A (100) slab of AlGaAu2Ba [I-4m2] (4.5 Å film) was studied in r2SCAN+D3(BJ)-ATM+SOC, where its density of states within about 0.2 eV of the Fermi level equals 0.824 states/eV per atom.

Within LDA, a (110) slab of cesium iodate (CsIO3) [Pmn2_1] (15.0 Å film) is found to have an electron affinity of 2.64 eV.

The Cd(In) defect (next to 1 P and 3 Sb) in ordered In0.5Ga0.5P0.5Sb0.5 [Cm] (1 in 9) was studied in r2SCAN, where its lattice constant a equals 14.13 Å, its lattice constant b equals 4.194 Å, its lattice constant c equals 12.14 Å, its mean distance from the doped site to its 4 nearest neighbours equals 2.695 Å and its change in volume per atom equals -0.434 %.

Within HSE06, a (11-20) slab of scandium polonide (ScPo) [P6_3/mmc] (8.0 Å film) (remark: doubtful: this k-mesh is coarse for a metal) is found to have an electron affinity of 3.33 eV.

Within MS1, a (100) slab of Pb2AgClBr4 [C2/m] (11.9 Å film) (remark: doubtful: it includes the strain energy of another functional's geometry) is found to have a surface energy of 0.11 J/m2.

Within r2SCAN, a (001) slab of tetragonal cesium pertechnetate (10.4 Å film) is found to have an ionization energy of 7.71 eV.

TaHf2Ge6 [C222] was studied in PET-OMAD-S (machine-learned potential), where its bulk modulus equals 131 GPa.

Within HSE06, a neutral In interstitial in Sr6AgIn [C2/m] (32-atom cell, from the pure elements) (remark: doubtful: it includes the strain energy of another functional's geometry) is found to have a defect formation energy of -0.42 eV.